Calculated properties

- Y3Pa4C10 (I4/mmm): r2SCAN meta-GGA in-plane strain ε at the optimal symmetry-retaining epitaxial match with diamond(001) 1.0 %, in-plane strain for the best simple symmetry-conserving match to (001)-oriented diamond 1.0 %, misfit strain for the best simple match to diamond(001) 1.0 %
- Sn<sub>2</sub>CuLu<sub>6</sub> (P-62m, #189): r2SCAN+rVV10 atomic volume 25.0 Å^3/atom